First-principles data

| Formula | Space group | Method | Result |
|---|---|---|---|
| IrAsO₅ | P2₁2₁2, No. 18 | r²SCAN+rVV10 | calculated band gap 0.00 eV |
| La₃MoAs₅ | P2₁/c, No. 14 | r²SCAN+rVV10 | net moment 0.00 μB/atom |